Computed values

## amorphous Si2N2O, interstitial Ni, mean over sites
HSE06 results
remark: this method missed its lab check in oxides; a learned potential made the glass; only 2 of 6 sites gave a value
vertical charge transition level above the VBM, charge +1 to 0: 3.78 eV
Ec − E_vert(+1→0): 1.15 eV

## amorphous Zn31Sn28In24Si17 oxide
r2SCAN+rVV10 results
remark: a learned potential made the glass
volumetric mass density: 5.653 g cm⁻³
modulus of elasticity: 105.998 GPa
average coordination number of the cations: 4.991
mean bond length: 2.011 angstrom
formation energy per atom (E_form): -1.956 eV/atom

## amorphous 96.9HfO₂-3.1Y₂O₃ (mol%)
r2SCAN+rVV10 results
remark: a learned potential made the glass; this method failed its lab check; its conductivities tend to be low
AF thermal conductivity at 100 K: 0.411 W/(m·K)
AF thermal conductivity at 150 K: 0.567 W/(m·K)
AF thermal conductivity at 200 K: 0.687 W/(m·K)
AF thermal conductivity at 250 K: 0.776 W/(m·K)
AF thermal conductivity at 400 K: 0.918 W/(m·K)
AF thermal conductivity at 500 K: 0.963 W/(m·K)

## amorphous Hf₀.₈Si₀.₂O₀.₈₃₉N₀.₇₇₄
r2SCAN with HSE06's shift results
remark: a learned potential made the glass
theoretical Tauc band gap: 3.475 eV
n(633 nm): 2.341

## amorphous 27.4Ga₂O₃-51SnO₂-21.7ZnO (mol%)
r2SCAN+rVV10 results
remark: a learned potential made the glass
harmonic vibrational heat capacity per unit mass at 500 K: 0.508 J/(g K)
harmonic vibrational heat capacity per unit mass at 600 K: 0.525 J/(g K)

## amorphous Ga29Ge26Te45
r2SCAN results
remark: a learned potential made the glass
static dielectric constant: 18.335

## amorphous B₄₆N₂₇H₂₇ (ρ = 2.363 g/cm³)
r2SCAN+rVV10 results
remark: a learned potential made the glass; the glass is under strong stress
p: 10.4 GPa

## amorphous 39.6Ta₂O₅-31.3SiO₂-9.7Al₂O₃-19.4TiO₂ (mol%)
r2SCAN+rVV10 results
remark: a learned potential made the glass
Cahill-Pohl lower limit to the thermal conductivity at 300 K: 0.86 W/(m·K)
κ_min (Cahill-Pohl, high-T limit): 0.94 W/(m·K)
P-wave velocity VP: 4.50 km/s
shear sound velocity: 2.53 km/s

## amorphous Ge34S37Te29
r2SCAN+rVV10 results
remark: a learned potential made the glass
volumetric mass density: 4.079 g cm⁻³
modulus of elasticity: 20.929 GPa
mean coordination: 2.680
mean bond length: 2.417 angstrom
formation energy per atom (E_form): -0.130 eV/atom

## amorphous Si94Ca6 oxynitride with 80% N
r2SCAN+rVV10 results
remark: a learned potential made the glass
volumetric mass density: 2.969 g cm⁻³
modulus of elasticity: 214.727 GPa
average coordination number of the cations: 4.167
mean bond length: 1.795 angstrom
formation energy per atom (E_form): -1.428 eV/atom

## amorphous Zr50Bi40Nb10 oxide
r2SCAN+rVV10 results
remark: a learned potential made the glass
harmonic vibrational heat capacity per unit mass at 500 K: 0.384 J/(g K)
harmonic vibrational heat capacity per unit mass at 600 K: 0.395 J/(g K)

## amorphous La2Si2O7, interstitial C, mean over sites
HSE06 results
remark: this method missed its lab check; a learned potential made the glass
vertical charge transition level above the VBM, charge 0 to -1: 5.19 eV
Ec − E_vert(0→-1): 0.62 eV
vertical charge transition level above the VBM, charge -1 to 0: 1.84 eV
Ec − E_vert(-1→0): 3.99 eV
vertical charge transition level above the VBM, charge -1 to -2: 5.52 eV
Ec − E_vert(-1→-2): 0.32 eV

## amorphous Si4O5N2, O on N's site, mean over sites
HSE06 results
remark: this method failed its lab check in oxides; a learned potential made the glass; HSE06 spreads holes too much in silica; only 2 of 6 sites gave a value
U_eff = E(q+1) + E(q−1) − 2E(q) at q = 0: 0.66 eV

## amorphous Ge38S38Te24
r2SCAN results
remark: a learned potential made the glass
static dielectric constant: 12.265

## amorphous Ge₂₇Se₅₆Te₁₇
r2SCAN with HSE06's shift results
remark: a learned potential made the glass
n(1550 nm): 2.688

## amorphous Al₀.₅₈Si₀.₄₂O₁.₂₈₆N₀.₂₈₂
r2SCAN with HSE06's shift results
remark: a learned potential made the glass
theoretical Tauc band gap: 5.640 eV
n(633 nm): 1.676

## amorphous 66.7SiO₂-20K₂O-13.3P₂O₅ (mol%)
r2SCAN+rVV10 results
remark: a learned potential made the glass; this method failed its lab check; its conductivities tend to be low
AF thermal conductivity at 100 K: 0.319 W/(m·K)
AF thermal conductivity at 150 K: 0.399 W/(m·K)
AF thermal conductivity at 200 K: 0.454 W/(m·K)
AF thermal conductivity at 250 K: 0.495 W/(m·K)
AF thermal conductivity at 400 K: 0.572 W/(m·K)
AF thermal conductivity at 500 K: 0.602 W/(m·K)

## amorphous 25.4Na₂O-50.7SiO₂-23.9Al₂O₃ (mol%)
r2SCAN+rVV10 results
remark: a learned potential made the glass
Cahill-Pohl lower limit to the thermal conductivity at 300 K: 1.0 W/(m·K)
κ_min (Cahill-Pohl, high-T limit): 1.2 W/(m·K)
P-wave velocity VP: 5.66 km/s
shear sound velocity: 3.26 km/s

## amorphous Mg₇₀Cu₂₄Ag₆
r2SCAN results
remark: a learned potential made the glass
harmonic vibrational heat capacity per unit mass at 500 K: 0.628 J/(g K)
harmonic vibrational heat capacity per unit mass at 600 K: 0.633 J/(g K)

## amorphous Al₀.₆Hf₀.₂₈Si₀.₁₂O₀.₇₈N₀.₆₁₃
r2SCAN+rVV10 results
remark: a learned potential made the glass
harmonic vibrational heat capacity per unit mass at 500 K: 0.555 J/(g K)
harmonic vibrational heat capacity per unit mass at 600 K: 0.583 J/(g K)

## amorphous Ga₄₀O₆₀
r2SCAN+rVV10 results
remark: a learned potential made the glass
density ρ: 5.35 g cm⁻³

## non-crystalline SiBO<sub>x</sub>N<sub>y</sub> (Si:B = 55:45, O:N = 90:10)
r2SCAN+rVV10 results
remark: a learned potential made the glass
P-wave velocity VP: 5.34 km/s
shear sound velocity: 3.11 km/s

## amorphous Co₄₄P₂₅Fe₁₆Ta₁₅
r2SCAN results
remark: a learned potential made the glass
harmonic vibrational heat capacity per unit mass at 100 K: 0.181 J/(g K)
harmonic vibrational heat capacity per unit mass at 150 K: 0.248 J/(g K)
harmonic vibrational heat capacity per unit mass at 200 K: 0.285 J/(g K)
harmonic vibrational heat capacity per unit mass at 250 K: 0.307 J/(g K)
harmonic vibrational heat capacity per unit mass at 300 K: 0.321 J/(g K)
harmonic vibrational heat capacity per unit mass at 400 K: 0.336 J/(g K)

## amorphous 68.8SnO₂-13.1Ga₂O₃-11.9In₂O₃-6.2ZnO (mol%)
r2SCAN with HSE06's shift results
remark: a learned potential made the glass
n(633 nm): 2.045

## amorphous 52.7Ta₂O₅-47.3TeO₂ (mol%)
r2SCAN results
remark: a learned potential made the glass
static dielectric constant: 19.864

## amorphous Si₀.₈₆Al₀.₁₄O₀.₂₆₁N₁.₁₁₃
r2SCAN+rVV10 results
remark: a learned potential made the glass
volumetric mass density: 2.994 g cm⁻³
modulus of elasticity: 215.435 GPa
average coordination number of the cations: 4.047
mean bond length: 1.744 angstrom
formation energy per atom (E_form): -1.416 eV/atom

## amorphous 70.1HfO₂-18.2Ta₂O₅-11.7La₂O₃ (mol%)
r2SCAN with HSE06's shift results
remark: a learned potential made the glass
theoretical Tauc band gap: 5.045 eV
n(633 nm): 2.087

## amorphous Sb₁₂Ga₉Te₇₉
r2SCAN+D3 results
remark: a learned potential made the glass
formation energy per atom (ΔEf): -0.025 eV/atom

## amorphous 44.2MgO-39.5SiO₂-8.1Al₂O₃-8.1La₂O₃ (mol%)
r2SCAN results
remark: a learned potential made the glass
formation energy per atom (ΔEf): -3.093 eV/atom

## amorphous 53SiO₂-47MgO (mol%)
r2SCAN+rVV10 results
remark: a learned potential made the glass
Cahill-Pohl lower limit to the thermal conductivity at 300 K: 1.2 W/(m·K)
κ_min (Cahill-Pohl, high-T limit): 1.5 W/(m·K)
P-wave velocity VP: 6.62 km/s
shear sound velocity: 3.68 km/s

## amorphous 60ZnO-17.6Ga₂O₃-22.4SiO₂ (mol%)
r2SCAN with HSE06's shift results
remark: a learned potential made the glass
n(633 nm): 1.834

## amorphous Hf₁₆.₆₇Si₁₆.₆₇O₆₆.₆₇, Mn_{Si}, mean over sites
HSE06 results
remark: this method missed its lab check; a learned potential made the glass; often inside a band
vertical charge transition level above the VBM, charge 0 to +1: -0.11 eV
Ec − E_vert(0→+1): 6.03 eV